Simulation summary

Q: What does DFT-r2SCAN give for NbTaK<sub>2</sub>O<sub>6</sub> [R3m] (1 + 1 superlattice) (remark: doubtful: two programs disagree under PBEsol)?
A: The electron effective mass is 0.56 mₑ.

Task: estimate the MS2 result for Pt<sub>3</sub>Rb<sub>2</sub>S<sub>4</sub> [Fmmm].
Answer: electron effective mass 0.89 mₑ